Simulation summary

Compound & Space group & Method & Elastic stiffness constant C$_{44}$ [GPa] & VRH Poisson's ratio & v$_L$ (polycrystal) [km/s] & Polycrystalline transverse sound velocity [km/s] & Debye temperature derived from elastic moduli [K] \\
\hline
CoLa$_2$Ba & R-3m, No. 166 & PET-OMat-S (machine-learned potential) & 5.51 & 0.310 & 2.305 & 1.210 & 120.3 \\